First-principles data

According to AMSET without the carriers' screening of phonons (r²SCAN's bands fitted to HSE06's, with spin-orbit coupling), Mg₂NF [I4₁/amd] has a hole mobility at 900 K (AMSET) of 1 cm²/(V s), a maximum p-type power factor at 900 K from AMSET of 4.0 μW/(cm K²), a p-type Seebeck coefficient S (10¹⁹ cm⁻³, 900 K, AMSET) of 574 μV/K, a figure of merit zT at 900 K and optimal hole doping, using an assumed value of κl of 0.33, an AMSET-calculated p-type mobility at 900 K along the axis with the second-highest mobility of 0.0 cm²/(V s) and a polar optical phonon scattering rate of holes in the pure crystal at 900 K of 930.5 per ps.

According to AMSET without the carriers' screening of phonons (r²SCAN's bands fitted to HSE06's, with spin-orbit coupling), ordered Hg₀.₄Cd₀.₄Zn₀.₂Te [I4̄m2] has a hole mobility at 900 K (AMSET) of 14 cm²/(V s), a maximum p-type power factor at 900 K from AMSET of 11.1 μW/(cm K²), a p-type Seebeck coefficient S (10¹⁹ cm⁻³, 900 K, AMSET) of 398 μV/K, a figure of merit zT at 900 K and optimal hole doping, using an assumed value of κl of 0.63, an AMSET-calculated p-type mobility at 900 K along the axis with the second-highest mobility of 17 cm²/(V s) and a polar optical phonon scattering rate of holes in the pure crystal at 900 K of 176.4 per ps.

According to AMSET without the carriers' screening of phonons (r²SCAN's bands fitted to HSE06's, without spin-orbit coupling), BeNaSb [P6₃/mmc] (temperature: 900, bands: hse06, carriers: holes, doping: 19) has a hole mobility at 900 K (AMSET) of 19 cm²/(V s), an AMSET-calculated p-type mobility at 900 K along the axis with the second-highest mobility of 28 cm²/(V s), a polar optical phonon (POP) fraction of intrinsic hole scattering at 900 K of 89 %, a polar optical phonon scattering rate of holes in the pure crystal at 900 K of 177.8 per ps, a μp from AMSET at 900 K and 10¹⁹ holes/cm³ of 17 cm²/(V s) and an AMSET-predicted p-type electrical conductivity at a carrier density of 10¹⁹ cm⁻³ and T = 900 K of 28 S/cm.